Simulation summary

At the HSE06 level, Sn replacing In (site 2 of 3) in In6Cu6La (space group C2/m) (sublattice concentration 1/12) shows a substitution energy of 0.2 eV.
According to HSEsol, Mn replacing Cd in stannite-type SnCdCu2Te4 (sublattice concentration 1/4) has a calculated gap between filled and empty levels of 0.687 eV, a net spin moment of the cell of 5 μB and a largest spin moment on one atom of 4.595 μB.
At the r2SCAN+rVV10 level, ordered ZrSiTe0.5Se0.5 (space group P4mm) (remark: doubtful) shows a density of states within about 0.4 eV of the Fermi level of 0.164 states/eV per atom.
According to HSEsol, the (10-10) surface of SnIn5 (space group R32) (9.9 Å thin film) (remark: doubtful: it includes the strain energy of another functional's geometry) has a surface energy of 0.4 J/m².
At the r2SCAN+D3(BJ)-ATM level, W replacing Zr in ZrLaTe3 (space group C2/m) (sublattice concentration 1/6) (remark: doubtful: it includes the strain energy of another functional's geometry) shows a substitution energy of 3.2 eV.
At the HSE06 level, the (100) surface of Ta4AlGe (space group I422) (9.4 Å film) shows a work function of 3.7 eV.
According to PBEsol, Pd7Nb (space group I4/mmm) has an elastic constant C33 of 285.2 GPa, an elastic constant C44 of 109.6 GPa, a Poisson's ratio (Hill average) of 0.322, a longitudinal speed of sound in a polycrystal of 5.252 km/s, a transverse speed of sound in a polycrystal of 2.691 km/s and an elastic Debye temperature of 365.7 K.
At the revTPSS level, CaSr2I6 (space group C2/m) (remark: doubtful: it includes the strain energy of another functional's geometry) shows a formation energy of -1.9 eV per atom.
At the PBEsol level, Al2Ag3Sr (space group P6/mmm) shows a formation energy of -0.3 eV per atom.
According to r²SCAN, the (001) surface of MoZrGe (space group Pnma) (16.6 Å thin film) has a work function of 4.2 eV.
According to PET-MAD-S 1.6 (machine-learned potential), Fr2SbAs2 (space group C2/m) has a highest zone-centre vibration of the computed cell of 261.5 cm⁻¹ and an energy of mixing from Fr2Sb3 and Fr2As3 in the Fmmm structure of 12.70 meV/atom.
According to rev-vdW-DF2, Ca replacing Ta (site 2 of 2) in 6R-tantalum disulphide (sublattice concentration 1/8) (remark: doubtful: it includes the strain energy of another functional's geometry) has a substitution energy of 1.3 eV.